First-principles data

Formula	Symmetry	Functional	V/N [Å^3/atom]
Zr$_6$NiBi$_2$	P-62m, hexagonal	r2SCAN+rVV10	21.9